Simulation summary

According to r2SCAN+rVV10, LiBiO2 (space group Ibam) has a ρ of 7.22 g cm⁻³, an energy relative to competing phases of 12 meV/atom and a crystal binding energy relative to isolated atoms of 4.09 eV/atom.
At the r2SCAN level, the (101) surface of Ir3Ga (space group I4/mmm) shows an electron work function of 4.95 eV.
At the VASP (LDA) level, knock-on displacement of Tl in GaP at a strain of −1% shows a threshold energy for atomic displacement of 14.8 eV, a Frenkel energy of 6.43 eV, a barrier for return to the original site of 0.166 eV and a defect-pair relaxation volume V_rel of -3.98 Å^3.
At the r2SCAN level, rhombohedral GaO3Sc (space group R-3, no. 148) shows a ρ of 5.08 g cm⁻³, an energy relative to competing phases of 56 meV/atom and a crystal binding energy relative to isolated atoms of 5.99 eV/atom.
At the PET-MAD, on a structure that it relaxed and DFT didn't level, a (20-1)-oriented monoclinic Ir2RhSe4Te2 surface (space group C2/m, no. 12) shows an oxygen adatom adsorption energy Ead predicted by an ML potential on its own relaxed structure of 1.80 eV, an adsorption energy E_ads of OH (structure optimized and energy computed with a machine-learning interatomic potential) of 0.19 eV and an adsorption energy difference E_ads(O) − E_ads(OH) from MLIP relaxations of 1.61 eV.
At the DFT code (PBEsol) level, HfO2: monoclinic HfO2 with 1 C and 1 F added, and 3 O removed, in charge state −1, structure f1aa3d shows an energy relative to the starting structure of -0.88 eV.
At the VASP (mBJ) level, a 1.05-µm-thick Al3GaAs3P layer doped at 1 × 10¹⁵ cm⁻³ shows a reverse breakdown voltage VBR of 56.0 V and an E-field for a hole avalanche coefficient βp of 10⁴ cm⁻¹ of 0.603 MV/cm.
At the r2SCAN level, orthorhombic HfReSi2 (space group Pbam, no. 55) shows a formation energy per atom of -0.62 eV/atom.